Calculated properties

Formula & Space group & Case & Theory & Remark & Result \\
\hline
distorted form of the adsorbate-free c-TaN(100) surface & - & surface Ta atom (bonded to 5 N, and to O of the adsorbate; 0.5 Å below the adsorbate-free surface's top heavy atom; one of 2 alike) beside reacted acetylacetone (enol) (split into C5H7O (on Ta) and OH (on Ta)), surface coverage 0.65 nm⁻² & PBEsol ΔSCF on r2SCAN+rVV10 geometries & its lab check passed, but had no case like this; the thin slab distorts; the surface is metastable, as it has a lower form; the slab is probably too thin, so it may be 0.4 eV off; other products may be lower & core-level Ta 4f7/2 binding-energy shift (relative to the substrate's own line) 0.01 eV \\
Ga on S's site in free-standing monolayer 2H-WS2 & - & - & r2SCAN+rVV10 & a lower bound, as the guest's own compounds aren't counted; not checked against measurements & formation energy when neutral (W-rich, with Ga from solid Ga) 2.57 eV; formation energy when neutral (S-rich, with Ga from solid Ga) 3.85 eV \\
gas-phase fragmentation [Bi(SiH$_3$)]⁺ → Bi⁺ + SiH$_3$ & - & - & ωB97M-V//ωB97X-D3(BJ) & not checked against measurements; an atom's spin-orbit lowering may be too small & dissociation energy at 0 K 1.77 eV \\
adsorbed Al(N(CH$_3$)$_2$)2[MeC(NMe)2] on the aluminum/cobalt-terminated (110) surface of CoAl & - & Me-amd: N,N'-dimethylacetamidinate & rev-vdW-DF2 & this method missed its lab check on binding energies & harmonic free energy of adsorption at 10 Pa (200 °C) -0.40 eV; harmonic free energy of adsorption at 10 Pa (300 °C) -0.03 eV; harmonic free energy of adsorption at 10 Pa (400 °C) 0.34 eV \\
amorphous indium gallium zinc oxide with an atomic ratio of In:Ga:Zn = 2:1:2 & - & O atom (bonded to 3 In; 3.69 Å from the defect) at interstitial H (charge -1; as a hydroxyl; nearest metals Zn at 2.5 Å, In at 2.6 Å, Ga at 2.6 Å, Zn at 2.6 Å and Zn at 2.7 Å) & HSE06 on r2SCAN geometries & such values missed their lab check; a learned potential made the glass; it may ionize in a larger cell; metals trap two of the electrons, and in HSE06 such forms are almost never as stable as charge +1 & quadrupole coupling C_Q of ¹⁷O 6.55 MHz \\
gas-phase reaction AlH2(MeCp) → AlH + MeCpH & - & MeCpH: 1-methylcyclopentadiene & CCSD(T)//PBE0-D3(BJ) & the same calculation in ωB97M-V missed its lab check on main-group barriers; a bond opens before this saddle, over an unknown barrier & activation enthalpy at 298 K (one step) 212.3 kJ/mol \\
non-crystalline InGaZnO$_4$ & - & Ga atom (bonded to 4 O; 3.37 Å from the defect) at an O vacancy (charge +2; the missing O was bonded to 1 In and 3 Zn; nearest metals Zn at 2.2 Å, In at 2.2 Å, Zn at 2.4 Å, Zn at 2.5 Å and Zn at 3.3 Å) & LAK on r2SCAN geometries & such values missed their lab check; a learned potential made the glass & quadrupole coupling C_Q of ⁷¹Ga -14.3 MHz \\
polar orthorhombic (Pca21) ZrO2 with Al on 6.25% of the cation sites and compensating vacancies on 1.56% of the O sites & - & (111) film at +2% biaxial strain, one quasi-random Zr30Al2O63 cell, single domain, axis 1 the long one and 3 along the polarization as counted from fluorite & PBEsol & not checked against measurements & elastic constant C44 64 GPa; elastic constant C55 -59 GPa; elastic constant C66 69 GPa \\
polar orthorhombic (Pca21) ZrO2 with Ga on 6.25% of the cation sites and compensating vacancies on 1.56% of the O sites & - & (111) film at +2% biaxial strain, one quasi-random Zr30Ga2O63 cell, single domain, axis 1 the long one and 3 along the polarization as counted from fluorite & LDA & not checked against measurements & piezoelectric constant e33 -1.29 C/m²; piezoelectric constant e31 -0.94 C/m²; piezoelectric constant e32 -2.14 C/m²; piezoelectric constant e15 -0.10 C/m²; piezoelectric constant e24 1.20 C/m² \\
amorphous Al$_2$O$_3$ (7.2 F nm⁻²) & - & ligand transfer F* + TiCl4 → Cl* + TiFCl3, which hands Cl to a top Al atom (originally bonded to 2 O and 2 F), 1.11 nm² slab cell & RPBE//r2SCAN+rVV10 & not checked against measurements; one patch of a glass that a learned potential made; the surface is metastable, as it has a lower form & adsorption energy before reaction (negative if bound) 0.48 eV; reaction energy (from the separated reactants to the separated products) 0.04 eV; reaction energy (from the separated reactants to the adsorbed products, before desorption) 0.19 eV; desorption energy of the gaseous product -0.15 eV \\
amorphous In-Ga oxide (In:Ga = 1:5) & - & O atom (bonded to 3 Ga; 3.99 Å from the defect) at an O vacancy holding one H (charge +1; as H on metal; the missing O was bonded to 1 In and 2 Ga; nearest metals Ga at 1.8 Å, In at 2.2 Å, Ga at 2.3 Å, Ga at 3.4 Å and Ga at 3.7 Å) & r2SCAN & not checked against measurements; a learned potential made the glass; without the cell's charged background, about 0.2 eV higher per unit of positive charge; with the core hole its sign may differ & initial-state O 1s binding-energy shift (relative to its element's mean in the defect-free film) 0.72 eV; initial-state O 1s binding-energy shift (relative to the same atom without the defect) 0.06 eV \\
Heusler AlNbRu$_2$ & - & - & r2SCAN+SOC + Boltzmann transport & the same calculation in r2SCAN missed its lab check; it has a gap in HSE06, so may be no metal & electron mean free path at 295 K, as ρλ over the phonon-limited resistivity 45.2 nm; current-weighted electron mean free path at 295 K 48.5 nm \\
Ti3AlN & Pm-3m & r2SCAN structure & HSE06 + Boltzmann transport with a constant mean free path & the same calculation in r2SCAN missed its lab check; the lattice has imaginary phonons at 295 K in one or more functionals & ordinary weak-field Hall coefficient at 295 K (negative if electron-like) 1.01 ×10⁻¹⁰ m³/C \\
bare Mo(110) & - & reaction [C5H14NSi]* + Mo(NtBu)2(NMe2)2 → NMe2* + [C5H14NSi]Mo(NtBu)2(NMe2)* (Mo(NtBu)2(NMe2)2 = bis(tert-butylimido)bis(dimethylamido)molybdenum) at a full inhibitor layer of (dimethylamino)trimethylsilane (bound by SiMe3(NMe2) → SiC5H14N* + ½ H2; 2.0 per nm²), 1.54 nm² cell, gas at 10 Pa & transition-state theory on optB88-vdW//r2SCAN+rVV10 & not checked against measurements; the product can fall back, so it assumes a further step that takes 1 s; with estimated vibrations & log10 of the net rate per site in s⁻¹, ignoring competing reactions (150 °C) -10.2; log10 of the net rate per site in s⁻¹, ignoring competing reactions (250 °C) -10.0; log10 of the net rate per site in s⁻¹, ignoring competing reactions (350 °C) -11.4 \\
non-crystalline SiO$_2$ with 4.1 OH nm⁻², on which O-H* + MoO$_2$Br$_2$ → O-MoO$_2$Br* + HBr has taken place & - & H2 adsorbed, in-plane cell area 1.45 nm² & transition-state theory on r2SCAN+rVV10 & not checked against measurements; one patch of a glass that a learned potential made; the slab has a lower form & Arrhenius activation energy of molecular desorption (250 °C) 0.04 eV; log10 of the prefactor of molecular desorption in s⁻¹ (250 °C) 13.0; log10 of the rate constant of molecular desorption in s⁻¹ (150 °C) 12.6; log10 of the rate constant of molecular desorption in s⁻¹ (250 °C) 12.7; log10 of the rate constant of molecular desorption in s⁻¹ (350 °C) 12.7; log10 of the rate constant of molecular desorption in s⁻¹ (450 °C) 12.7 \\
glassy As$_2$Se$_3$ & - & reaction As-Se + H2O → As-OH + H-Se of one molecule with one As-Se bond, single reaction site picked for a low TS: breaking bond 2.52 Å, first shell of attacked As 3 Se, first shell of leaving Se 2 As, angle at leaving atom 87° & transition-state theory on r2SCAN+rVV10 & not checked against measurements; a learned potential made the glass; includes a lasting rearrangement of the glass; no tunnelling or back reaction & log10 of the rate per bond in s⁻¹ (in equilibrium with the gas at 1 bar, 400 °C) 1.8; log10 of the rate per bond in s⁻¹ (in equilibrium with the gas at 1 bar, 900 °C) 3.4 \\